First-principles data

crystal	space group	system	method	total magnetic moment per cell [μ_B]	max. atomic spin moment ms [μ_B]
Ga2InN3	P6_3mc, No. 186	neutral missing indium atom, 36-site supercell	revPBE+D3	2.999	0.637